With SevenNet-0 (machine-learned potential), we obtain for SnO in R-3m, rhombohedral (fixed NiO cell) a highest Gamma-point phonon wavenumber of the calculated cell of 1156 1/cm.
Calculations on PtNi2 in I4/mmm, tetragonal (fixed FeNi2 cell) with rev-vdW-DF2 yield a near-Fermi-level density of states (DOS, window half-width ≈ 0.2 eV) of 1.520 states/eV per atom, a mean Fermi velocity ⟨vF⟩ of 3.043 10⁵ m/s, a spin polarization near the Fermi level of -56.61 % and a maximum local spin moment of 0.586 Bohr magnetons.
With GGA-PBEsol, we obtain for Al3InN4 in I4/mmm, tetragonal (ε_[001] = +2.4%, uniaxial) (remark: doubtful) a reciprocal of the direction-averaged inverse hole effective mass of 0.445 mₑ.
Calculations on AgTe3 in Im-3m, cubic (ε_[111] = -1.5%, uniaxial) with GGA-PBE yield a strain energy per atom of 0.733 meV atom⁻¹ and an axial stress under uniaxial loading (tensile positive) of -0.538 GPa.